| formula | space group | system | method | remark | E_form [eV] |
|---|---|---|---|---|---|
| trigonal ordered TaMoS₁.₅Se₂.₅ | P3m1 | neutral S on the Se site (SSe) (site 1 of 5), 48-atom cell, from the pure elements | r2SCAN+rVV10 | - | -0.42 |
| hexagonal CsVI₃ | P6₃/mmc | neutral vanadium vacancy defect (Va_V), 30-atom cell, from the pure elements | PET-OMat-S+D3(BJ) (machine-learned potential) | not the ground state | -0.36 |
| RbSnBi | P63mc | neutral O interstitial, 24-atom cell, from the pure elements | r2SCAN+D3(BJ) | - | -2.59 |
| Mg3Cd3S4Te2 | P3m1 | neutral Cd vacancy (next to 3 S and 1 Te), 48-atom cell, from the pure elements | GGA-PBEsol | - | 2.49 |
| double perovskite Cs₂NaSbCl₆ | Fm3̄m | neutral Cs vacancy defect (VCs), 30-atom cell, from the pure elements | LDA | doubtful: it includes the strain energy of another functional's geometry | 5.10 |
| La2Pd5P2 | P4/mmm | neutral C interstitial, 36-atom cell, from the pure elements | optB88-vdW | doubtful: it includes the strain energy of another functional's geometry | 2.06 |
| orthorhombic ZrSnS₃Se | Imm2 | neutral S on the Se site (SSe), 24-atom cell, from the pure elements | AM05 | doubtful: it includes the strain energy of another functional's geometry | -0.31 |
| tetragonal NiCu₂Al₄ | I4/mmm | neutral Cu vacancy defect (VCu), 28-atom cell, from the pure elements | r2SCAN+rVV10 | doubtful: it includes the strain energy of another functional's geometry | 0.55 |